Calculated properties

monoclinic Ag2IF·H2O (P2_1, monoclinic) by r²SCAN+rVV10 (remark: without LO-TO splitting) -> maximum zone-center phonon frequency (no LO-TO splitting) 3227 cm-1
orthorhombic GaTeCl (Pnnm, orthorhombic) by r2SCAN meta-GGA -> calculated energy gap 2.60 eV
monoclinic CuMg2TaO5 (Cm, monoclinic) by r2SCAN meta-GGA -> net magnetization 0.00 μ_B/atom
monoclinic TiSnO4 (P2/c, monoclinic), gap: HSE06, wavelength: 589, thickness: 500 by r²SCAN with independent particles and HSE06's gap, at long wavelengths -> index of refraction n(λ → ∞) at the independent-particle level 2.17, static birefringence Δn (IPA) 0.059
hexagonal Ra3Pd2PtHg3 (P-62m, hexagonal) by anisotropic Eliashberg theory in PBEsol -> critical temperature within the anisotropic Migdal–Eliashberg formalism 0.0 K
tetragonal Pt2CdGa (P4/mmm, tetragonal) by r2SCAN meta-GGA -> ΔE_f -0.44 eV/atom
YPt2B (P6222) by r2SCAN meta-GGA -> ΔE_f -1.10 eV/atom
AuAlI4Br2 (I4/mcm) by r²SCAN+rVV10 -> V_zz(I) 77.73 10²¹ V/m², EFG asymmetry parameter η at I 0.28, highest ¹²⁷I NQR frequency 381.9 MHz